Task: estimate the r²SCAN result for ZrMnCu4 (F-43m).
Answer: mean Bader charge (Zr) 1.53 e, mean Bader charge (Mn) 0.44 e and mean Bader charge (Cu) -0.49 e

Q: What does r²SCAN give for orthorhombic FeIr₃Zn₂ (Cmmm)?
A: The mean Bader charge (Fe) is 0.90 e, the mean Bader charge (Ir) is -0.70 e and the mean Bader charge (Zn) is 0.60 e.

Q: What does r²SCAN give for hexagonal B₆Sc₂Zr (P6/mmm)?
A: The mean Bader charge (Sc) is 1.59 e, the mean Bader charge (Zr) is 1.66 e and the mean Bader charge (B) is -0.81 e.

Q: What does r²SCAN give for cubic HfIrMgRu (F-43m)?
A: The mean Bader charge (Mg) is 1.60 e, the mean Bader charge (Hf) is 1.67 e, the mean Bader charge (Ru) is -1.23 e and the mean Bader charge (Ir) is -2.04 e.